First-principles data

compound, system, method, remark, ionisation energy (mean of both faces) [eV], electron affinity (mean of both faces) [eV], calculated band gap (counting any surface states) [eV]
freestanding (101)-oriented tetragonal HfO₂ (P42/nmc) thin film with a thickness of 5 cation layers, "orientation given for a 3.6 × 3.6 × 5.2 Å bulk cell, top and bottom each with 1 × (O exchanged for 2 F) per 45 Å²", one-shot HSE06 on r²SCAN+rVV10 orbitals and geometries, not checked against measurements; it may have no barrier to the lower form; only metastable; the k-mesh can miss a band edge, 8.99, 2.73, 6.3